DFT results

Formula, System, Functional, Remark, "Surface excess stress per side of the slab, parallel to the 5.06 Å cell axis (negative if compressive) [N/m]", "Surface excess stress per side of the slab, at right angles to the 5.06 Å cell axis (negative if compressive) [N/m]", "Absolute off-diagonal in-plane component of the excess stress tensor per face, with one axis along the 5.06 Å cell edge [N/m]"
free-standing (101) slab of polar orthorhombic (Pca21) ZrO2 with 8 cation layers, "polar axis: c, surface substitution: one O by 2 F, substitutions per face: 3, cell area: 37 Å²", r²SCAN+rVV10, not checked against measurements; includes the effect of the field from its faces' net charge; it may have no barrier to the lower form; only metastable, 0.71, 0.39, 1.23